r2SCAN+rVV10 on rev-vdW-DF2 geometries predicts that an ordered monolayer of the phosphonic acid C18H39O3P (R-PO(OH)2 → RPO3H* + H*, R = octadecyl, H* on a surface anion) on clean rutile TiO₂ (110) surface (2.61 molecules per nm², 1 per cell) (remark: not checked against measurements; sensitive to the slab's thickness) has a reaction energy per molecule relative to the uncoated surface and gas-phase molecules (negative = favorable) of -4.28 eV.

r2SCAN+rVV10 on rev-vdW-DF2 geometries predicts that an ordered monolayer of the aminosilane C10H17NSi (O-H* + R-SiMe2(NMe2) → O-SiMe2R* + HNMe2, R = phenyl) on hydroxylated wurtzite ZnO(0001), with 5.6 bridging OH per nm² (2.22 molecules per nm², 2 per cell) (remark: not checked against measurements; the polar slab has an unscreened field) has a reaction energy per molecule relative to the uncoated surface and gas-phase molecules (negative = favorable) of -1.31 eV.